DFT results

Compound  Space group  Functional  Result
NaFe2As2  I4/mmm  r2SCAN  maximum local magnetic moment 2.88 μ_B; volume magnetization μ$_{0M}$ 0.00 T; abs(P(E$_F$)) 0.0 %; ferromagnetic stabilization energy relative to the lowest competing magnetic order -212 meV per magnetic atom
thortveitite-type Mn2P2O7  C2/m  r²SCAN+U  maximum local magnetic moment 4.26 μ_B; volume magnetization μ$_{0M}$ 0.00 T; ferromagnetic stabilization energy relative to the lowest competing magnetic order -2.5 meV per magnetic atom